DFT results

Calculations on BaAg2SiSe2S2 (Fmm2, #42) with optB88-vdW (remark: doubtful: the cell and its end members may not have kept one structure) yield a ΔH_mix relative to BaAg2SiSe4 (I-42m) and BaAg2SiS4 (I-42m) of 6.515 meV atom⁻¹.